DFT results

ordered MgTe₀.₈S₀.₂ in I-4m2, start: r²SCAN; GW (G0W0@r2SCAN); calculated bandgap energy 3.93 eV
(120) Ti₂ZrS surface in P4₂/n; r2SCAN; work function Φ 3.25 eV
Al₂AgAsSe₂ in I-4m2; HSE06; calculated bandgap energy 1.89 eV
Cd2GeS4 in I-42m, start: r²SCAN; G0W0@r2SCAN; smallest direct quasiparticle gap from G0W0 on top of r2SCAN 3.51 eV; minimum direct gap minus fundamental gap from G0W0 on top of r2SCAN 0.11 eV
AlInLi₂Te₄ in I-4; an optimally tuned hybrid (PBE-based, with a spin-orbit correction); min. direct gap minus E_g (optimally tuned hybrid DFT) 0.15 eV
Pt₈RhRe₂ in C2/m; r2SCAN; heat of formation -0.12 eV/atom
GaAl2Sb3 in Cc, neutral Al vacancy; r2SCAN+rVV10; M_tot(with vacancy) − M_tot(pristine) 0.00 μ_B
InHg₂AgTe₄ in I-42m; r2SCAN+rVV10; shear modulus 13 GPa; elastic modulus 36 GPa
YMoO3 in Pnma; r2SCAN+U+rVV10, without spin-orbit coupling, averaged at 300 K, over all directions; average hole effective mass 3.87 m_e
Zr₃LiTe₆ in P-3m1; optB86b-vdW; elongation of the equilibrium morphology 1; flatness of the equilibrium crystal shape 2.54; fraction of the Wulff shape covered by the predominant {hkl} family 52 %; area-weighted mean surface energy from the Wulff construction 0.41 J/m2; formation energy of a 5-nanometer particle -0.830 eV/atom; equilibrium crystal shape (ECS) sphericity Ψ 0.79
tristrontium aluminate (Sr₃Al₂O₆) in P2₁/c, (010)-oriented surface; band alignment in G0W0 (on r2SCAN's bands); E_vac − E_VBM at the G0W0 level 6.04 eV; electron affinity χ at the G_0W_0 level 0.37 eV
Ca2Sn3O8 in C2/m; r2SCAN; elongation of the equilibrium morphology 1.05; flatness of the equilibrium crystal shape 1.411; fraction of the Wulff shape covered by the predominant {hkl} family 34 %; area-weighted mean surface energy from the Wulff construction 1.06 J/m2; formation energy of a 5-nanometer particle -2.217 eV/atom; equilibrium crystal shape (ECS) sphericity Ψ 0.91
Mg₃Sc₄ in I4/mmm; PBEsol (remark: the magnetic order is undecided); total magnetic moment per atom 0.19 Bohr magnetons per atom
Al₃₁NiO₄₈ in P1; r2SCAN; bulk modulus 255 GPa
InMgLi₂ in Fm-3m; r2SCAN; mean atomic volume 18.6 Å3/atom
(011) HgAg₂GeO₄ surface in Fmm2; r2SCAN; surface energy per unit area 0.63 J/m2